Calculated properties

When MoFeCuMg (P4mm, no. 99) is calculated with RPBE, the density of electronic states g(E) within roughly 0.2 eV on either side of the Fermi level is 0.637 states/eV per atom, the avg. Fermi velocity v_F is 3.547 10⁵ m/s, the spin polarization near the Fermi level is -31.66 % and the highest spin moment of any atom is 2.436 μB.